Hf3Co3Ge2Si (space group P-62m) by DFT-PBEsol -> crystallographic density Dx 11.35 g/cm^3, average nearest-neighbor distance 2.497 Å, lattice constant a 6.296 Å, lattice parameter c 3.776 Å, average nearest-neighbor distance at the 15-coordinate Hf site 2.936 Å